Simulation summary

When PdNO2F6 [Cmmm, orthorhombic] (at 1.5 GPa) is calculated with PBEsol+SOC, the density of states within about 0.2 eV of the Fermi level is 0.614 states/eV per atom, the largest spin moment on one atom is 0.332 μB and the largest orbital moment on one atom, in size is 0.082 μB.